Calculated properties

Calculations on an In atom (neighbours O at 2.08, 2.14, 2.14, 2.16 and 2.19 Å; nearest metal Zn at 3.17 Å; 5.1 Å from the defect) at an O vacancy (charge +1; the missing O was bonded to 1 In, 1 Ga and 2 Zn; nearest metals Ga at 1.9 Å, Zn at 2.0 Å, Zn at 2.3 Å, In at 2.8 Å and Ga at 3.5 Å) in amorphous In-Ga-Zn-O (In:Ga:Zn = 1:3:6) with r2SCAN (remark: not checked against measurements; a learned potential made the glass; this method's Ga and In couplings were 30 to 70% too small in two measured radicals; the isotropic part lacks core polarization; this form is never the stable one in HSE06) yield a ¹¹⁵In isotropic hyperfine coupling constant of 92.4 MHz, a ¹¹⁵In hyperfine coupling tensor principal component (smallest in magnitude) of 90.3 MHz, a principal value of A(¹¹⁵In) with the second-largest magnitude of 90.4 MHz and a ¹¹⁵In hyperfine coupling tensor principal component (largest in magnitude) of 96.3 MHz. With r2SCAN+rVV10//rev-vdW-DF2, we obtain for Zn(C2H5)2 adsorbed on Mo(110) precovered with 14.3 Zn per nm² (1.12 nm² cell) (remark: the same calculation in rev-vdW-DF2 missed its lab check on clean surfaces; an adsorbed state may be short-lived; it may split as it lands) an adsorption energy difference from the bare surface (positive if weaker) of 1.04 eV. Calculations on the half-reaction [Pd(OH)₅(H₂O)]⁻(aq) + 2 H⁺(aq) + 2 e⁻ → [Pd(OH)₃(H₂O)]⁻(aq) + 2 H₂O with DLPNO-CCSD(T)/CBS//B3LYP-D4 plus ωB97M-V/SMD solvation with no outer waters (remark: the same calculation in ωB97M-V/SMD missed its lab check; the method's mean absolute error on like measurements is 0.29 V) yield an E°_red (vs. SHE) of 1.46 V. Calculations on BuNH2 adsorbed on β-Si3N4(0001) with 6.0 NH2 and 6.0 NH per nm² (molecular adsorption, coverage 0.67 nm⁻²) with r2SCAN+rVV10 yield a surface distortion energy of 0.01 eV, an adsorbate distortion energy of 0.02 eV, an interaction energy between the deformed adsorbate and the deformed surface of -0.55 eV and a nonlocal dispersion component of E_ads of -0.29 eV. With ωB97M-V/SMD//B3LYP-D4, we obtain for Ti silicate Ti-O scission by HF₂⁻ (Ti(OH)₃-OSi(OH)₃ cluster, aqueous phase) (3 additional explicit water molecules, 1 M etchant, pathway in which the metal first binds the incoming group) (remark: this method missed its lab check; includes the metal's uptake of water; the metal may hold too few waters; forms with a further bridge, which can be much lower, were left out) a Gibbs energy change ΔG for forming the prereaction complex from the separated reactants at 25 °C of -7.4 kJ/mol, a ΔG of TS1 for Ti-F bond formation at 25 °C with respect to the separate reactants of 6.5 kJ/mol, a G(first intermediate) − G(separated reactants) at 25 °C (intermediate with the bond intact and a new non-water group on the metal) of -31.7 kJ/mol, a free energy of the second transition state (formation of the Ti–F bond) relative to the isolated reactants at 25 °C of -19.5 kJ/mol, a relative Gibbs energy ΔG of INT2 (bond uncleaved, incoming non-water group bound to the metal, 25 °C, separated reactants as zero) of -64.5 kJ/mol and a TS3 Gibbs energy vs. free reactants (2 H transfers, 25 °C) of -9.0 kJ/mol. Calculations on the gas-phase protolysis Rh(CH2CHCHCH2)Cp + N2H4 → Rh(CH2CHCHCH2)(NH2NH) + CpH with transition-state theory with Eckart tunneling on ωB97M-V//ωB97X-D3(BJ) (remark: this method missed its lab check on rates) yield a log10 k_HPL at 100 °C (k in cm³/molecule/s) of -35.8, a log10 k_HPL at 200 °C (k in cm³/molecule/s) of -31.4, a log10 k_HPL at 300 °C (k in cm³/molecule/s) of -28.5 and a log10 k_HPL at 400 °C (k in cm³/molecule/s) of -26.4. With HSE06 on r2SCAN+rVV10 geometries, we obtain for indium and tantalum co-doped ZrO₂, antipolar orthorhombic phase (Pbca), at 3.12% and 3.12% of cation sites, respectively (unstressed, disorder represented by a single Zr₃₀InTaO₆₄ quasirandom cell) (remark: not checked against measurements) a calculated band gap (counting any defect levels) of 5.2 eV. With PBE0-D3(BJ)//ωB97X-D3(BJ), we obtain for the gas-phase reaction CH3CH2SH + cyclo[CH2SiH2CH2SiH2] → CH3CH2SSiH2CH2SiH2CH3 (second reactant: a molecular model of a carbosilane ring of two Si; surface modeled: a low-k organosilicate) (remark: not checked against measurements) an activation enthalpy ΔH‡ at 298 K for the singlet pathway from isolated reactants of 144.5 kJ/mol. With r2SCAN, we obtain for an interstitial hydrogen atom in Si-I (lowest-energy structure on the migration pathway) (remark: this method missed its lab check) a minimum principal component of the elastic dipole tensor, charge state -1, Fermi level at the valence band maximum (positive for expansion) of -1.2 eV, a second-largest principal value of the elastic dipole tensor Pij at q = -1 with the Fermi level at the valence band edge (positive sign for expansion) of 0.9 eV and a maximum eigenvalue of the elastic dipole tensor Pij for q = -1 and EF = E_VBM (positive = expansive) of 0.9 eV. Calculations on randomly placed Al atoms on Ru sites in Ru (P63/mmc) (12.0 per 100 lattice sites, atoms at rest, averaged over directions) with PBEsol + Kubo-Greenwood (remark: not checked against measurements) yield a residual resistivity ρ0 of 72.3 micro-ohm cm and a ρ_res/c (c = defect concentration) of 6.0 μΩ cm per % of sites. With one-shot HSE06 on r2SCAN+rVV10 orbitals and geometries, we obtain for a free-standing (110) film of 10 cation layers cut from zinc blende (F-43m) AlN (indexed using lattice parameters 4.4, 4.4 and 4.4 Å, 2×2 simulation cell, 3 HF per 54 Å² added to each of the two surfaces) (remark: not checked against measurements; sensitive to the arrangement of H; the k-mesh can miss a band edge) an ionisation potential averaged over the two faces of 7.66 eV, an electron affinity χ (two-surface average) of 3.83 eV and a calculated band gap (counting any surface states) of 3.8 eV. Calculations on aqueous Y-O scission with HF₂⁻ as the etching species (Y(OH)F(H₂O)-OY(OH)₂(H₂O) cluster for Y₂O₃) (3 additional explicit water molecules, 1 M etchant, pathway in which the metal first binds the incoming group) with ωB97M-V/SMD//B3LYP-D4 (remark: this method missed its lab check; the change with temperature is unreliable; rough, as its top isn't a saddle; the metal has fewer neighbors than in many solids, so may react far more easily than its film; the metal may hold too few waters; ωB97M-V's barriers on metals are below measured ones; forms with a further bridge, which can be much lower, were left out) yield a free energy of activation ΔG_act (80 °C, max. rise from reactants or any prior minimum) of 46.7 kJ/mol and a log10 k (Eyring, per bond, k in s⁻¹, 80 °C, 1 M etchant) of 6.0. With a mean-field microkinetic model on rev-vdW-DF2 (worse than guessing on published processes), we obtain for thermal ALD of Ni2Si on Ni-terminated δ-Ni2Si(100) (axes b < a < c) from Ni(iPr-dad)2, then SiH2Cl2 (doses: 10 Pa for 2 s then 100 Pa for 10 s, with 5 s purges, iPr-dad: 1,4-diisopropyl-1,4-diazabutadiene) (remark: this model missed its lab check; growth from the precursor alone may be false; the model has no sink for the precursor's carbon, so any that stays limits growth; some by-products' volatility is assumed; no growth of Ni2Si, with solid Si3N4 favoured; that may be false, as this functional puts deposition too far uphill; not yet steady) a net Ni GPC at 100 °C of 0.00 atoms/nm² and a net Si GPC at 100 °C of 0.00 atoms/nm². Calculations on ZrO₂ + 18.8 at.% Gd (cation basis), orthorhombic Pbca, antipolar, with 4.69% of O sites empty to balance the dopant charge (unstressed, disorder represented by a single Zr₂₆Gd₆O₆₁ quasirandom cell) with PBEsol (remark: not checked against measurements; the antipolar phase is strongly distorted; a more distorted form of the stress-free antipolar phase is lower; 4f levels left out) yield a calculated band gap (counting any defect levels) of 3.4 eV. With r2SCAN, we obtain for an interstitial fluorine atom neighboring a substitutional arsenic impurity in diamond-cubic Ge (Fd3̄m) (at the experimental lattice parameters, charge state 0) (remark: such values missed their lab check; one k-point can split like atoms by about 0.3 eV) a Ge 2p binding energy shift relative to defect-free bulk in the initial-state approximation (single atom 0.3 Å from the defect centre) of 0.22 eV, an initial-state EB(defective) − EB(pristine) for Ge 2p, averaged over 3 atoms 2.5 Å from the defect center of -0.13 eV, an average initial-state Ge 2p core-level shift (CLS, binding-energy scale) from pristine bulk for 3 atoms in the shell 4.0 Å from the defect center, lower in value of the shell's 2 environments of -0.10 eV, an initial-state Ge 2p core-level binding energy shift relative to the pristine crystal, averaged over 3 atoms at 4.0 Å from the defect center (higher value of 2 inequivalent site types at that distance) of 0.35 eV, an average initial-state Ge 2p core-level shift (CLS, binding-energy scale) from pristine bulk for 3 atoms in the shell 4.7 Å from the defect center, lower in value of the shell's 2 environments of -0.12 eV and an initial-state Ge 2p core-level binding energy shift relative to the pristine crystal for an atom 4.7 Å from the defect center (higher value of 2 inequivalent site types at that distance) of 0.07 eV. Calculations on tetragonal (P42/nmc) Hf0.5Zr0.5O2 with Y on 6.25% of the cation sites, Gd on 6.25% of the cation sites and compensating vacancies on 3.12% of the O sites (stress-free, one quasi-random Hf14Zr14Y2Gd2O62 cell) with HSE06 (remark: not checked against measurements; the tetragonal cell is distorted, and is tetragonal only on average; nearer to cubic than to tetragonal) yield a shortest pseudocubic lattice parameter of 5.124 Å, a bpc (apc ≤ bpc ≤ cpc) of 5.135 Å and a longest pseudocubic lattice parameter of 5.137 Å.